compound & case & functional & remark & E_surf [J/m^2] \\
\hline
(101) face of the Pbcn phase of Hf0.5Zr0.5O2 & with water at a chemical potential of -1.5 eV from a free molecule's energy at 0 K, lowest termination found & r²SCAN+rVV10 & this method missed its lab check & 1.56 \\